{"compound": "HF* dissociation to F* + H* on F-precovered (8.9 nm⁻²) Si-terminated Mo3Si(110)", "system": "1.35 nm² of surface per periodic cell", "method": "rev-vdW-DF2", "remark": "the surface itself rearranges", "F-H bond length in the transition state (breaking bond) [angstrom]": 1.22, "TS imaginary mode frequency with a frozen slab (absolute value) [1/cm]": 1178, "transition-state net Bader charge of the adsorbate [e]": -0.43, "ZPE difference between transition state and initial state [eV]": -0.16}